First-principles data

formula & case & theory & remark & molecular adsorption energy (negative if bound) [eV] \\
\hline
bare WC(0001), ending in W & tetrakis(dimethylamido)hafnium adsorbed, surface cell area 0.88 nm² & r2SCAN+rVV10 & not checked against measurements & -3.99 \\
AlN(0001), with NH2 on three in four of the top Al atoms and NH3 on the rest, carrying the product of N-H* + MoCl5 → N-MoCl4* + HCl & H2 adsorbed, 1.00 nm² cell & r2SCAN+rVV10 & not checked against measurements; the polar slab has an unscreened field; the precursor's own reaction is doubtful & -0.01 \\
(2×2) oxygen-covered Ru(0001) surface (¼ ML in threefold hcp sites) & RuO4 adsorbed, surface cell area 1.01 nm² & r2SCAN+rVV10 & not checked against measurements; a lower, reacted state exists & -3.78 \\
methylated a-SiO₂ representing SiOCH, with surface densities of 2.8 nm⁻² for Si-CH₃ and 1.4 nm⁻² for OH & (tert-butylimido)tris(dimethylamido)tantalum adsorbed on a full inhibitor layer of (dimethylamino)trimethylsilane (bound by SiMe3(NMe2) + H* → SiC3H9* + C2H7N; 0.7 per nm²), surface cell area 1.45 nm² & r2SCAN+rVV10 & not checked against measurements; one patch of a glass that a learned potential made; the slab may have a lower form & -0.93 \\
clean C54-TiSi₂(001) & MoO2Cl2 adsorbed on a full inhibitor layer of pyridine (bound by pyridine → C5H4N* + H*; 3.8 per nm²), surface cell area 1.57 nm² & optB88-vdW//r2SCAN+rVV10 & not checked against measurements; it binds more strongly between the inhibitors; the adsorbed precursor is ionized, so this holds only at about one per cell; the slab has a lower form & -1.35 \\
bare tungsten(110) & H2O adsorbed on a full inhibitor layer of ethanol (bound by EtOH → C2H5O* + ½ H2; 6.7 per nm²), surface cell area 1.48 nm² & rev-vdW-DF2//r2SCAN+rVV10 & r2SCAN+rVV10 missed its lab check on layers' densities and losses; includes a rearrangement of the surface & -0.35 \\
amorphous WO3 with 4.1 OH per nm² (a model of tungsten's native oxide) & bis(ethylcyclopentadienyl)ruthenium adsorbed on a full inhibitor layer of bis(dimethylamino)dimethylsilane (bound by SiMe2(NMe2)2 + 2 H* → SiC4H13N* + C2H7N; 2.0 per nm²), less one molecule per cell,, 1.46 nm² cell & HSE06-D3(BJ)//r2SCAN+rVV10 & not checked against measurements; one patch of a glass that a learned potential made & -1.19 \\
β-Si₃N₄(0001) surface terminated with 6.0 OH nm⁻² and 6.0 NH nm⁻² & tricarbonyl(trimethylenemethane)ruthenium adsorbed on a full inhibitor layer of (dimethylamino)trimethylsilane (bound by SiMe3(NMe2) + H* → SiC3H9* + C2H7N; 2.0 per nm²), less one molecule per cell,, surface cell area 1.50 nm² & r2SCAN+rVV10 & not checked against measurements; the slab has a lower form & -0.70 \\
amorphous TiO2 with 4.1 OH per nm² & tetrakis(dimethylamido)titanium adsorbed on a full inhibitor layer of butanethiol (bound by BuSH + OH* → C4H9S* + H2O; 2.7 per nm²), 1.46 nm² cell & HSE06-D3(BJ)//r2SCAN+rVV10 & not checked against measurements; one patch of a glass that a learned potential made & -1.61 \\
bare molybdenum(110) & pyridine adsorbed, surface cell area 1.12 nm² & rev-vdW-DF2//r2SCAN+rVV10 & this method missed its lab check on desorption & -2.86 \\
amorphous RuO₂ film on Ru(0001) bearing 3.8 OH/nm² (model of the native oxide on Ru) & H2 adsorbed, surface cell area 1.57 nm² & rev-vdW-DF2//r2SCAN+rVV10 & not checked against measurements; its electronic state is in doubt; one patch of a glass that a learned potential made & -0.15 \\
H-capped silicon (100)-(2×1) surface, one H on each atom of the dimers & tricarbonyl(cycloheptatriene)molybdenum adsorbed, surface cell area 1.18 nm² & ωB97M-V//r2SCAN+rVV10 & not checked against measurements & -0.66 \\